According to SevenNet-l3i5 (machine-learned potential), Ba2PtCuZn6 (#225) has a formation energy of -0.21 eV atom⁻¹. According to r2SCAN+D3(BJ), HfSHCl (#160) has a formation energy of -1.57 eV atom⁻¹. According to DFT (LDA), BeZrIrAl (#215) has a calculated band-gap energy of 0.00 eV. At the DFT-r2SCAN level, W5Al2C3 (#166) (at 15 gigapascals) shows a mean atomic volume of 12.1 Å3/atom. According to DFT-PBEsol, Ca2AsN3 (#36) has a formation energy of -0.69 eV atom⁻¹. According to DFT-PBEsol, Sc5MnPd4 (#123) (ferromagnetic (001) sheets with alternating magnetization) has a net magnetic moment μ of 0.00 Bohr magnetons per atom. According to OFR2, Ag2MnGeS4 (I-4) (spins up-up-down) has a largest atomic spin magnetic moment of 4.163 μB and an energy relative to the ferromagnetically initialized state of -12.32 meV per Mn atom. According to DFT (LDA), Hf3Ta5N8 (#38) has a density of states within about 0.4 eV of the Fermi energy of 0.330 states/eV per atom. According to DFT (LDA), AgNCO (Cm) (remark: doubtful: it includes the strain energy of another functional's geometry) has an energy relative to the Cmcm ordering of 23.96 meV per atom. At the DFT-r2SCAN level, Ag7Cu (#123) (+1% equibiaxial strain in (110)) shows a lattice constant a of 2.907 Å, a lattice parameter c of 15.78 Å, a calculated density of 10.20 g/cm³, a mean nearest-neighbour distance of 2.804 Å, a shortest Cu nearest-neighbour distance of 2.666 Å and a longest Cu bond length in the first coordination shell of 2.907 Å. According to DFT-PBEsol, Ca2Cu3PdGe2P2 (#5) has a mean atomic volume of 16.3 Å3/atom. At the mBJ level, ZnN6 (#5) (-3% biaxial strain parallel to (001), zero out-of-plane strain) shows a calculated band-gap energy of 4.62 eV.